DFT results

GGA-PBE predicts that a TaCu(10-10) slab in R-3m (5.6 Å film) (remark: doubtful: it includes the strain energy of another functional's geometry) has a surface energy of 1.9 J/m2.

Buckingham (force field) predicts that the (100) surface of rutile TiO2 in P42/mnm (11.6 Å film) has a surface energy of 2.1 J/m2. Experimentally, TiO2 (rutile, P42/mnm) has a mean surface energy of 2.2 J/m² (calorimetry).